SevenNet-l3i5 (machine-learned potential) gives Nb3C2 in Cmcm an E_form of -0.39 eV atom⁻¹.

HSE06 hybrid DFT predicts that tetragonal Fe4MnPd3 in P4/mmm (remark: doubtful: it includes the strain energy of another functional's geometry) has an E_form of -0.21 eV atom⁻¹.